| compound | space group | system | method | largest displacement magnitude among host-lattice atoms [angstrom] |
|---|---|---|---|---|
| NiCo2Si6 | I4/mmm, no. 139 | neutral interstitial silicon, 45-atom cell | PBE | 1.968 |
| NbAlPb2O6 | Pm, no. 6 | neutral hydrogen at an interstitial site, 30-atom cell | r2SCAN | 0.227 |
| gray As | R-3m | neutral B interstitial, 32-atom cell | PBE+D3(BJ) | 1.028 |
| ZrSc2SrO6 | Pmc21, no. 26 | neutral interstitial scandium, 40-atom cell | PBEsol | 0.817 |
| fcc Pd | - | neutral interstitial palladium, 27-atom cell | PBE | 0.376 |
| WMo3Te8 | Pmm2 | neutral H interstitial, 24-atom cell | rev-vdW-DF2 | 0.163 |
| CsBe2BO3F2 | R32 | neutral Be interstitial, 36-atom cell | PBEsol | 1.196 |
| θ-TaN | - | neutral carbon at an interstitial site, under -1% of biaxial strain in the (0001) plane, 36-atom cell | PBEsol | 0.737 |